Task: estimate the r²SCAN+rVV10 on r²SCAN geometries result for an added Ru atom in a-Y2O3 (E_F at midgap) (remark: not checked against measurements; a learned potential made the glass).
Answer: equilibrium charge state 2 e

Task: estimate the rev-vdW-DF2 result for SiH3Cl adsorbed on the CH3O-precovered Si-terminated TaSi2(10-12) surface (7.9 CH3O/nm²) (in-plane cell area 1.53 nm²) (remark: this method missed its lab check on clean surfaces; the surface itself rearranges; an adsorbed state may be short-lived; it may split as it lands; the layer has a lower arrangement that the search missed; the search may have missed a lower arrangement of the layer; may include a further rebuilding of the surface).
Answer: adsorbate binding energy (negative = attractive) -0.38 eV and ΔE_ads relative to the clean surface (positive = weaker adsorption) 0.58 eV

Task: estimate the PBEsol result for a free-standing 0.68 nm thick (111) film of Pt (Fm-3m, cubic) (3-atomic-layer slab, ordered F adsorption on the top side at a coverage of 7.5 × 10¹⁴ atoms/cm²) (remark: not checked against measurements).
Answer: fluorine adsorption energy ΔE_ads per adatom (referenced to ½ F2, negative if favorable, without zero-point correction) -1.98 eV

Q: What does rev-vdW-DF2 give for gaseous CdC13H31NP2Se2 in the saturated vapor over solid Cd2(C12H28NP2Se2)2(Me)2 (C12H28NP2Se2 has SMILES CC(C)P(=[Se])(N=P([Se-])(C(C)C)C(C)C)C(C)C) (crystalline molecular solid, P-1 symmetry, primitive-cell Z = 1) (remark: this method missed its lab check on differences between like compounds; melting and decomposition are ignored; this method overstates metal-organics' vapor pressures, on average over tenfold; this functional's sublimation energies depend on the pseudopotentials)?
A: The y_i at T_sat(1 Torr) is 1.

Q: What does rev-vdW-DF2 give for Sb substituting for one Co atom at a depth of 3.8 Å in Co/Si-terminated CoSi2(110) (remark: this method missed its lab check on pure metals)?
A: The Sb-for-Co substitutional energy with μ(Sb) = E(SbH3, gas) − (3/2)E(H2, gas) and μ(Co) = E(FM bulk Co) per atom is 2.41 eV.

Task: estimate the HSE06 result for Si on Ga's site with added H near the interface of Al2O3 on Al0.25Ga0.75N(0001) (3.4 Å deep in Al0.25Ga0.75N, interface 1, Ga-face (0001) Al0.25Ga0.75N/Al2O3) (remark: one site in one model).
Answer: total spin moment in charge state 0 0.00 μ_B

Task: estimate the HSE06 on r²SCAN geometries result for the 4H polytype of SiC (P6₃mc) with titanium substituted for 2.78% of its silicon atoms (1.3×10²¹ dopants per cm³) (charge-neutral periodic doping, quasicubic site bonded to 4 carbon atoms, cell fixed to the undoped r2SCAN lattice, dopant site symmetry 3m, no spin-orbit interaction) (remark: not checked against measurements; another form is close in energy, and other methods may prefer it).
Answer: mean energy of the lowest Ti d level in the conduction band above the valence band edge 3.17 eV, bottom of the first Ti d level in the conduction band relative to the valence band top 3.17 eV, upper band edge of the lowest Ti d-like conduction-band state above the valence band maximum 3.17 eV, occupancy of the lowest Ti d level in the conduction band 0.0 % and PDOS weight on Ti of the lowest Ti-d conduction-band level 34 %

Q: What does r2SCAN give for zinc diffusing by the vacancy mechanism in Ti3SiC2 (P6_3/mmc, hexagonal) (substitutional on the Si site, paired with V_Si) (remark: not checked against measurements; activation energies built on it missed their lab check)?
A: The migration energy in the (001) plane is 0.81 eV and the highest transition-state energy among the impurity hops, referenced to the ground-state impurity–vacancy complex is 0.81 eV.